Simulation summary

LDA predicts that tetragonal La-Y-Sc-Pt compound LaYSc2Pt4 [P4/mmm, tetragonal] (remark: doubtful: it includes the strain energy of another functional's geometry) has a ΔE_mix vs. P4/mmm YScPt2 and P4/mmm LaScPt2 of 19.00 meV per atom.